a-Ga-Zn-O (cation ratio Ga:Zn = 1:5), O atom (bonded to 4 Zn; 3.58 Å from the defect) at interstitial H (charge +1; as a hydroxyl; nearest metals Zn at 2.5 Å, Zn at 2.5 Å, Ga at 2.7 Å, Zn at 2.9 Å and Zn at 3.3 Å) | LAK on r²SCAN geometries (remark: such values missed their lab check; a learned potential made the glass) | NQCC C_Q for ¹⁷O 2.54 MHz
a-In–Ga–Zn–O with cation ratio In:Ga:Zn = 2:1:1, O atom (bonded to 2 In, 1 Ga and 1 Zn; 2.83 Å from the defect) at an O vacancy (charge 0; the missing O was bonded to 1 In, 2 Ga and 1 Zn; nearest metals Ga at 1.6 Å, Ga at 1.6 Å, In at 2.2 Å, Zn at 2.4 Å and In at 3.7 Å) | LAK on r²SCAN geometries (remark: such values missed their lab check; a learned potential made the glass) | NQCC C_Q for ¹⁷O 1.95 MHz
a-In-Zn-O (cation ratio In:Zn = 1:5), O atom (bonded to 4 Zn; 3.28 Å from the defect) at an O vacancy holding one H (charge +1; as H on metal; the missing O was bonded to 1 In and 3 Zn; nearest metals In at 2.0 Å, Zn at 2.1 Å, Zn at 2.3 Å, Zn at 3.1 Å and Zn at 3.2 Å) | LAK on r²SCAN geometries (remark: such values missed their lab check; a learned potential made the glass) | NQCC C_Q for ¹⁷O 4.18 MHz
a-In-Ga-O (cation ratio In:Ga = 1:2), O atom (bonded to 1 In and 2 Ga; 2.34 Å from the defect) at an O vacancy holding two H (charge +2; as one H on metal and a hydroxyl; the missing O was bonded to 1 In and 2 Ga; nearest metals Ga at 1.9 Å, In at 2.2 Å, Ga at 2.5 Å, Ga at 2.8 Å and Ga at 3.6 Å) | HSE06 on r²SCAN geometries (remark: such values missed their lab check; a learned potential made the glass) | NQCC C_Q for ¹⁷O 5.84 MHz
a-In-Zn-O (cation ratio In:Zn = 1:2), O atom (bonded to 3 In and 1 Zn; 2.92 Å from the defect) at an O vacancy with two H 4.3 Å away (charge 0; as two H on metals; the missing O was bonded to 4 In; the metals nearest to the vacant site are In at 2.2 Å, In at 2.7 Å, In at 2.7 Å, In at 2.9 Å and Zn at 3.0 Å) | r²SCAN (remark: such values missed their lab check; a learned potential made the glass; includes a lasting rearrangement of the glass) | NQCC C_Q for ¹⁷O 2.60 MHz | EFG asymmetry parameter η 0.53
amorphous In-Ga oxide (In:Ga = 1:1), O atom (bonded to 2 In and 1 Ga; 2.87 Å from the defect) at an O vacancy with one H 4.3 Å away (charge -1; as H on metal; the missing O was bonded to 1 In and 2 Ga; the metals nearest to the vacant site are Ga at 1.6 Å, Ga at 1.7 Å, In at 1.8 Å, Ga at 2.7 Å and Ga at 4.2 Å) | HSE06 on r²SCAN geometries (remark: such values missed their lab check; a learned potential made the glass; metals trap two of the electrons, and in HSE06 such forms are almost never as stable as charge +1) | NQCC C_Q for ¹⁷O 4.45 MHz
a-In-Ga-O (cation ratio In:Ga = 2:1), O atom (bonded to 3 In; 2.75 Å from the defect) at an O vacancy holding two H (charge 0; as two H on metals; the missing O was bonded to 2 In and 1 Ga; nearest metals Ga at 1.9 Å, In at 2.0 Å, In at 2.1 Å, In at 3.4 Å and In at 3.8 Å) | HSE06 on r²SCAN geometries (remark: such values missed their lab check; a learned potential made the glass; the structure isn't a minimum in HSE06; includes a lasting rearrangement of the glass) | NQCC C_Q for ¹⁷O 4.05 MHz
a-In-Ga-O (cation ratio In:Ga = 1:5), O atom (bonded to 1 In and 2 Ga; 3.36 Å from the defect) at interstitial H (charge -1; as a hydroxyl; nearest metals Ga at 2.6 Å, Ga at 2.6 Å, Ga at 2.8 Å, Ga at 2.8 Å and In at 3.0 Å) | r²SCAN (remark: such values missed their lab check; a learned potential made the glass; the structure isn't a minimum in HSE06; metals trap two of the electrons, and in HSE06 such forms are almost never as stable as charge +1; includes a lasting rearrangement of the glass) | NQCC C_Q for ¹⁷O 4.26 MHz | EFG asymmetry parameter η 0.77
low-density a-InGaZnO4 (ρ = 5.24 g/cm³), O atom (bonded to 1 In, 1 Ga and 1 Zn; to 1 In, 1 Ga and 2 Zn without the defect; 3.38 Å from the defect) at interstitial H (charge +1; as a hydroxyl; nearest metals Zn at 2.4 Å, Zn at 2.4 Å, Zn at 2.7 Å, In at 2.8 Å and Ga at 2.9 Å) | r²SCAN (remark: such values missed their lab check; a learned potential made the glass; includes a lasting rearrangement of the glass; the sign means little, as η is near 1) | NQCC C_Q for ¹⁷O 4.65 MHz | EFG asymmetry parameter η 0.92
a-In–Ga–Zn–O with cation ratio In:Ga:Zn = 1:3:2, O atom (bonded to 2 In and 2 Ga; 2.86 Å from the defect) at interstitial H (charge +1; as a hydroxyl; nearest metals Ga at 2.5 Å, Ga at 2.5 Å, Ga at 3.3 Å, Zn at 3.4 Å and Ga at 3.5 Å) | r²SCAN (remark: such values missed their lab check; a learned potential made the glass) | NQCC C_Q for ¹⁷O -1.78 MHz | EFG asymmetry parameter η 0.67
amorphous In-Ga-Zn oxide (In:Ga:Zn = 2:1:3), O atom (bonded to 4 Zn; 3.52 Å from the defect) at an O vacancy holding one H (charge +1; as H on metal; the missing O was bonded to 1 In and 2 Zn; nearest metals Zn at 1.8 Å, In at 2.0 Å, Zn at 2.6 Å, Zn at 3.4 Å and Zn at 3.4 Å) | HSE06 on r²SCAN geometries (remark: such values missed their lab check; a learned potential made the glass) | NQCC C_Q for ¹⁷O -2.92 MHz
a-Ga-Zn-O (cation ratio Ga:Zn = 2:1), O atom (bonded to 2 Ga and 1 Zn at 1.84 to 2.07 Å) (the lower in coupling of 2 such), defect-free, quenched sample 5 | r²SCAN with semicore states (remark: such values missed their lab check; a learned potential made the glass; the sign means little, as η is near 1) | NQCC C_Q for ¹⁷O 4.33 MHz
a-In–Ga–Zn–O with cation ratio In:Ga:Zn = 1:4:1, O atom (bonded to 1 In, 1 Ga and 2 Zn; to 1 In, 1 Ga and 1 Zn without the defect; 3.82 Å from the defect) at interstitial H (charge -1; as a hydroxyl; nearest metals Ga at 2.4 Å, In at 2.7 Å, Ga at 3.0 Å, Ga at 3.3 Å and Ga at 3.4 Å) | r²SCAN (remark: such values missed their lab check; a learned potential made the glass; metals trap two of the electrons, and in HSE06 such forms are almost never as stable as charge +1; includes a lasting rearrangement of the glass; the sign means little, as η is near 1) | NQCC C_Q for ¹⁷O -1.56 MHz | EFG asymmetry parameter η 0.94
a-In–Ga–Zn–O with cation ratio In:Ga:Zn = 4:1:1, O atom (bonded to 3 In and 1 Zn; 2.61 Å from the defect) at an O vacancy with one H 3.6 Å away (charge -1; as H on metal; the missing O was bonded to 2 In, 1 Ga and 1 Zn; the metals nearest to the vacant site are Zn at 1.8 Å, In at 1.8 Å, Zn at 2.5 Å, In at 2.7 Å and In at 3.5 Å) | HSE06 on r²SCAN geometries (remark: such values missed their lab check; a learned potential made the glass; it may ionize in a larger cell; metals trap two of the electrons, and in HSE06 such forms are almost never as stable as charge +1) | NQCC C_Q for ¹⁷O 2.55 MHz
a-In-Ga-O (cation ratio In:Ga = 3:1), O atom (bonded to 2 In and 1 Ga; 2.61 Å from the defect) at an O vacancy (charge +2; the missing O was bonded to 2 In and 2 Ga; nearest metals Ga at 2.3 Å, In at 2.3 Å, Ga at 2.4 Å, In at 2.6 Å and Ga at 3.4 Å) | LAK on r²SCAN geometries (remark: such values missed their lab check; a learned potential made the glass; includes a lasting rearrangement of the glass) | NQCC C_Q for ¹⁷O 5.79 MHz
amorphous Ga-Zn oxide (Ga:Zn = 1:2), O atom (bonded to 2 Ga and 1 Zn; 3.01 Å from the defect) at interstitial H (charge -1; as H on metal; nearest metals Zn at 1.6 Å, Zn at 1.8 Å, Ga at 3.2 Å, Ga at 3.4 Å and Zn at 3.5 Å) | HSE06 on r²SCAN geometries (remark: such values missed their lab check; a learned potential made the glass; usually not the lowest form at this charge; includes a lasting rearrangement of the glass) | NQCC C_Q for ¹⁷O 5.14 MHz
a-In-Zn-O (cation ratio In:Zn = 2:1), O atom (bonded to 4 In; 3.34 Å from the defect) at an O vacancy holding one H (charge -1; as H on metal; the missing O was bonded to 3 In; nearest metals In at 1.7 Å, In at 1.9 Å, In at 2.2 Å, In at 3.3 Å and In at 3.7 Å) | r²SCAN (remark: such values missed their lab check; a learned potential made the glass; it may ionize in a larger cell; metals trap two of the electrons, and in HSE06 such forms are almost never as stable as charge +1; the sign means little, as η is near 1) | NQCC C_Q for ¹⁷O -2.04 MHz | EFG asymmetry parameter η 1
a-In-Zn-O (cation ratio In:Zn = 5:1), O atom (bonded to 4 In; to 3 In without the defect; 3.66 Å from the defect) at interstitial H (charge -1; as a hydroxyl; nearest metals In at 2.4 Å, In at 2.7 Å, In at 2.8 Å, In at 2.8 Å and Zn at 3.2 Å) | LAK on r²SCAN geometries (remark: such values missed their lab check; a learned potential made the glass; it may ionize in a larger cell; metals trap two of the electrons, and in HSE06 such forms are almost never as stable as charge +1; includes a lasting rearrangement of the glass) | NQCC C_Q for ¹⁷O -0.93 MHz
amorphous In-Zn oxide (In:Zn = 1:3), O atom (bonded to 3 In and 1 Zn; 3.97 Å from the defect) at an O vacancy holding one H (charge -1; as H on metal; the missing O was bonded to 2 In and 1 Zn; nearest metals Zn at 1.9 Å, In at 2.1 Å, In at 2.2 Å, Zn at 2.6 Å and Zn at 2.9 Å) | HSE06 on r²SCAN geometries (remark: such values missed their lab check; a learned potential made the glass; it may ionize in a larger cell; metals trap two of the electrons, and in HSE06 such forms are almost never as stable as charge +1) | NQCC C_Q for ¹⁷O -1.77 MHz
a-In-Zn-O (cation ratio In:Zn = 1:1), O atom (bonded to 1 In and 2 Zn; to 2 In and 2 Zn without the defect; 3.81 Å from the defect) at interstitial H (charge -1; as a hydroxyl; nearest metals Zn at 2.4 Å, Zn at 2.5 Å, Zn at 2.8 Å, Zn at 2.8 Å and Zn at 2.8 Å) | HSE06 on r²SCAN geometries (remark: such values missed their lab check; a learned potential made the glass; it may ionize in a larger cell; metals trap two of the electrons, and in HSE06 such forms are almost never as stable as charge +1; the sign means little, as η is near 1) | NQCC C_Q for ¹⁷O 2.98 MHz
a-In–Ga–Zn–O with cation ratio In:Ga:Zn = 3:2:1, O atom (bonded to 1 In, 2 Ga and 1 Zn; 3.40 Å from the defect) at interstitial H (charge +1; as a hydroxyl; nearest metals Zn at 2.4 Å, In at 2.6 Å, Zn at 2.8 Å, Ga at 3.2 Å and Ga at 3.4 Å) | LAK on r²SCAN geometries (remark: such values missed their lab check; a learned potential made the glass) | NQCC C_Q for ¹⁷O 2.33 MHz
a-In–Ga–Zn–O with cation ratio In:Ga:Zn = 2:3:1, O atom (bonded to 1 In and 2 Ga; 2.36 Å from the defect) at an O vacancy with one H 2.6 Å away (charge -1; as H on metal; the missing O was bonded to 3 In; the metals nearest to the vacant site are In at 1.5 Å, In at 2.0 Å, In at 2.3 Å, Ga at 3.1 Å and Zn at 3.2 Å) | LAK on r²SCAN geometries (remark: such values missed their lab check; a learned potential made the glass; metals trap two of the electrons, and in HSE06 such forms are almost never as stable as charge +1) | NQCC C_Q for ¹⁷O 4.86 MHz
a-In–Ga–Zn–O with cation ratio In:Ga:Zn = 3:1:1, O atom (bonded to 2 In, 1 Ga and 1 Zn at 1.91 to 2.21 Å), defect-free, quenched sample 5 | r²SCAN with semicore states (remark: such values missed their lab check; a learned potential made the glass) | NQCC C_Q for ¹⁷O 3.06 MHz
a-In–Ga–Zn–O with cation ratio In:Ga:Zn = 1:3:6, O atom (bonded to 1 In, 1 Ga and 2 Zn; 3.55 Å from the defect) at interstitial H (charge +1; as a hydroxyl; nearest metals Zn at 2.2 Å, Zn at 2.4 Å, Ga at 2.4 Å, In at 2.7 Å and Zn at 2.8 Å) | HSE06 on r²SCAN geometries (remark: such values missed their lab check; a learned potential made the glass; the sign means little, as η is near 1) | NQCC C_Q for ¹⁷O 4.49 MHz